At the DD-r²SCANH+SOC level, ZnHfF6 (zinc hafnium fluoride) (R-3, no. 148) shows a theoretical energy band gap of 12.3 eV.
According to DFT (PBEsol), YScGaN3 (yttrium scandium gallium nitride) (P3m1, no. 156) (+1.5% uniaxial strain along [1-100], other dimensions held) has a theoretical smallest valence-to-conduction band gap at the same k-point of 1.725 eV.
At the N12 level, Li2BaSrP2 (lithium barium strontium phosphide) (P-3m1, no. 164) shows a volume of 23 Å^3/atom.
At the HSEsol level, CoRh3Si8 (cobalt rhodium silicide) (Pm-3m, no. 221) shows a near-Fermi-level density of states (DOS, window half-width ≈ 0.4 eV) of 0.236 states/eV per atom.